Calculated properties

NbPtSi (Imma) by MACE-MPA-0 (machine-learned potential) → lowest optical phonon at the zone centre (negative if imaginary) -25.17 cm⁻¹
NiPt$_4$Al$_5$ (P3m1) by PBEsol+DMFT → computed band gap 0.0 eV